DFT results

Calculations on Si substituting for Ga (10-fold site) in Mg6Ga5N (space group R-3c) (1 in 10) with PET-OMat-S (machine-learned potential) yield a substitution energy of 0.47 eV. Calculations on Nb_{Ga} in wurtzite gallium(III) phosphide (1 in 18) with DFT-PBEsol yield a substitution energy of 1.91 eV. With MACE-MPA-0 (machine-learned potential), we obtain for As_{N} (site 1 of 3) in Mg2TiSiN4 (space group Pmn2_1) (1 in 16) a substitution energy of 3.88 eV. With DFT-PBEsol, we obtain for Li_{V} in tetragonal spinel ZnV2O4 (1 in 8) a substitution energy of -1.05 eV. Calculations on La_{Ba} (site 2 of 2) in Ba2NiP (space group R3m) (1 in 14) with DFT-HSE06 yield a substitution energy of -0.50 eV. Calculations on P_{N} (site 4 of 5) in Ti6Cr2C3N5 (space group P1) (1 in 10) with DFT-r2SCAN yield a substitution energy of 3.82 eV. With PET-OMat-S (machine-learned potential), we obtain for Sb_{Hg} (site 1 of 2) in MgHg2Zn2Te5 (space group R3m) (1 in 8) a substitution energy of 1.08 eV. Calculations on Pb substituting for Si in stannite Cu2ZnSiTe4 (space group I-42m) (1 in 5) with vdW-DF2 (remark: doubtful: it includes the strain energy of another functional's geometry) yield a substitution energy of -0.07 eV. With r2SCAN-L, we obtain for Ga substituting for Ca in Ca2Ru2O7 (space group I41/amd) (1 in 8) (remark: doubtful: it includes the strain energy of another functional's geometry) a substitution energy of 1.58 eV. Calculations on Al_{Zn} (next to 2 Zn) in Sr3Zn3Ga (space group P-1) (1 in 12) with PET-MAD-S 1.6 (machine-learned potential) yield a substitution energy of 0.05 eV. Calculations on B_{C} (site 3 of 3) in TaNbW2C3 (space group R3m) (1 in 12) with PET-OMAD-S (machine-learned potential) yield a substitution energy of -0.22 eV. Calculations on Ga_{Pd} in MnP-type palladium monosilicide (1 in 16) with DFT-HSE06 (remark: doubtful: it includes the strain energy of another functional's geometry) yield a substitution energy of 2.83 eV.